Computed values

At the r2SCAN shifted to the HSE06 gap level, TlAlC2O6 [R-3, no. 148] shows a threshold energy for direct absorption of 1 per micrometer of 5.54 eV, a computed absorption edge offset above E_g of 0.18 eV, a threshold energy for direct absorption of 10 per micrometer of 5.57 eV, a direct absorption coefficient at 589 nm of 0.00 per μm and an ideal solar cell efficiency for a 0.5 μm thick absorber with direct absorption only of 0.0 %.